Q: What does hybrid DFT (HSE06) give for a Mn_Ga center in GaN (charge +2, spin 1, about C3v symmetry, nucleus: Ga with 4 N at 1.94 to 1.96 Å, 5.53 Å from the atom with the most spin, mean of 6 alike)?
A: The CQ(⁶⁹Ga) is 4.98 MHz, the nuclear quadrupole coupling asymmetry η is 0.58 and the Voronoi spin population of the atom is 0.000 electrons.

Q: What does DD-PBE0 on HSE06 geometries give for a Ni_Ga center in beta-Ga2O3 (C2/m) (charge 0, spin 1/2, on the Ga site with 6 O at a mean 2.00 Å, about C1 symmetry, nucleus: Ga with 4 O at 1.81 to 1.87 Å, 3.37 Å from the atom with the most spin)?
A: The CQ(⁶⁹Ga) is -17.7 MHz and the Voronoi spin population of the atom is 0.003 electrons.